Computed values

m-Hf₀.₇₅Zr₀.₂₅O₂ (space group P21/c) with uncompensated oxygen vacancies at 1.56% of oxygen sites, fully relaxed, single Hf₂₄Zr₈O₆₃ SQS by HSE06 (remark: not checked against measurements) -> ⟨ε^S⟩, static relative permittivity 17.4, ε_∞ (mean) 4.47, lowest principal clamped static permittivity ε^S 14.6, intermediate principal value of the clamped static dielectric tensor 17.8, maximum principal value of the clamped static dielectric tensor (constant strain) 19.8
P21/c monoclinic phase of ZrO₂ with N dopants at 3.12% of anion sites and charge-neutralizing O vacancies at 1.56% of sites, epitaxially constrained to the polar phase's +2% biaxially strained (001) plane, in its own most stable orientation, Zr₃₂O₆₁N₂ cell by PBEsol (remark: not checked against measurements) -> ⟨ε^S⟩, static relative permittivity 20.5, clamped out-of-plane static permittivity, with the long and twofold axes both in the film plane 22.7, ε_∞ (mean) 5.38, lowest principal clamped static permittivity ε^S 17.7, intermediate principal value of the clamped static dielectric tensor 21.2, maximum principal value of the clamped static dielectric tensor (constant strain) 22.7